Calculated properties

InGa₂BP₄ in R3m; DFT (PBEsol); lowest q = 0 optical phonon frequency ν_opt (minus sign if imaginary): 50.49 cm^-1
CaWSeO₃ in P1; PET-OMAD-S (machine-learned potential); mean atomic volume: 16.9 Å3/atom
Al₅N₂P₂Sb in R3m, [11-20] axis strained uniaxially by +2.25%; HSE06 hybrid DFT; calculated band gap: 0.00 eV
Zn₃CdO₂S₂ in C2; MACE-MPA-0+D3(BJ) (machine-learned potential); compression modulus: 91 GPa
Pb₅S₄Te in R-3m, ε_biax = -1% in the (11-20) plane; DFT (PBEsol); mean atomic volume: 26.8 Å3/atom
MgIn₂SiN₄ in I-42m; r2SCAN+D3(BJ)-ATM; lowest q = 0 optical phonon frequency ν_opt (minus sign if imaginary): 148.2 cm^-1; average electronic part of the relative permittivity: 5.466; directionally averaged long-wavelength refractive index: 2.338
Lu₆SeS₁₂ in R-3; DFT (PBEsol) (remark: doubtful); D(E) averaged from about 0.4 eV below to about 0.4 eV above E_F: 0.174 states/eV per atom
Ge₂Sn₅Si in Cmm2, ε_biax = -3% in the (001) plane; SevenNet-0 (machine-learned potential); mean atomic volume: 31.8 Å3/atom
WTa in Fd-3m, lattice fixed to that of WMo; HSE03; calculated band gap: 0.00 eV
HfNi5 in Cmmm, -1.5% biaxial strain in the (100) plane; PET-OMAD-S (machine-learned potential) (remark: without LO-TO splitting); highest-frequency Γ mode without LO–TO splitting: 273 cm^-1
Ti₄MoCu₃ in P4/mmm; PBEsol+SOC; magnetic moment: 0.21 μ_B/atom
Nb₃CrC₄ in Pm-3m, ε_biax = -1% in the (001) plane; HSE06 hybrid DFT; calculated band gap: 0.00 eV
LiBaOH in P4/nmm; revTPSS (remark: doubtful: it includes the strain energy of another functional's geometry); ΔE_f: -1.60 eV per atom
Cu₃TaS₃Te in R3m; PET-MAD-S 1.6 (machine-learned potential); ΔE_f: -0.65 eV per atom
Hf2NbNi6Ga3 in Immm; DFT-LDA; D(E) averaged from about 0.4 eV below to about 0.4 eV above E_F: 0.664 states/eV per atom
Cd₃Mg₃S₅Te in P3m1; DFT (PBEsol) (remark: without LO-TO splitting); highest-frequency Γ mode without LO–TO splitting: 374 cm^-1
CaAg2 in Imma; DFT (PBEsol); intrinsic resistivity at 300 K: 7.5 μΩ·cm
Cs₂CaTeS in Ima2; r2SCAN+D3(BJ)-ATM; electron effective mass m*: 0.34 m0
NiNbVO6 in P1; r2SCAN meta-GGA; compression modulus: 108 GPa
Rh2O3(II)-type gallia, [001] axis strained uniaxially by -1%; r2SCAN meta-GGA; calculated band gap: 3.25 eV [lab value: unstrained Ga2O3 (C2/m): band gap 4.85 eV (300 K)]
BaCa3ZnAg in Imm2; HSE06 hybrid DFT; mean atomic volume: 34.6 Å3/atom
LaNi₂Sn in R-3m; r2SCAN meta-GGA; intrinsic resistivity at 300 K: 32.0 μΩ·cm
Mg₅ZnSe₂Te₄ in P3m1; r2SCAN meta-GGA (remark: doubtful: two programs disagree under PBEsol); cell parameter along the c axis: 21.66 Å
La₂Ir₂Zn in Immm, lattice fixed to that of La₂Ni₂Zn; BEEF-vdW; D(E) averaged from about 0.2 eV below to about 0.2 eV above E_F: 0.718 states/eV per atom
InBiSnS in R3m; PET-OMat-S (machine-learned potential); isotropic shear modulus μ (Hill approximation): 8.46 GPa; VRH-averaged elastic modulus E: 22.73 GPa; C11: 51.63 GPa; C12: 39.10 GPa; C13: 9.59 GPa; C33: 26.51 GPa
CaGeF₄ in Amm2; PET-MAD-S 1.6 (machine-learned potential); lowest q = 0 optical phonon frequency ν_opt (minus sign if imaginary): 103.2 cm^-1
CsPbCO₃F in P-6m2; EV93; average electronic part of the relative permittivity: 3.135; directionally averaged long-wavelength refractive index: 1.771; extraordinary minus ordinary refractive index: -0.143
POFCl2 in P21/c; evGW0@PBEsol; calculated band gap: 9.21 eV
YTi₂N₃ in P-3m1; vdW-DF2; lowest q = 0 optical phonon frequency ν_opt (minus sign if imaginary): 142.5 cm^-1
NaVOCl₄ in C2; r2SCAN+D3(BJ); isotropic shear modulus μ (Hill approximation): 10.93 GPa; VRH-averaged elastic modulus E: 27.34 GPa; Poisson's ratio (Hill): 0.251
Ti₂ZnN in R-3m; r2SCAN meta-GGA; ΔE_f: -1.14 eV per atom
NbAl₂Mn₃ in P4/mmm; HSE06 hybrid DFT; compression modulus: 89 GPa